DFT results

Calculations on Zn substituting for Cu in ScCu2InO4 (space group P-3m1) (12.5% Zn) with PBE yield a unit-cell parameter a of 3.297 Å, a unit-cell edge length c of 11.66 Å, a mean dopant–neighbour distance over the 2 closest atoms of 1.918 Å and a change in average atomic volume of 0.859 %.
Calculations on an arsenic-on-silicon substitution (next to 6 Co, 1 Ru and 6 Si) in Co3RuSi4 (space group R3, rhombohedral) (1 of 16 replaced) with PBEsol yield a unit-cell parameter a of 6.336 Å, a unit-cell edge length c of 7.811 Å, a mean dopant–neighbour distance over the 13 closest atoms of 2.616 Å and a change in average atomic volume of 0.742 %.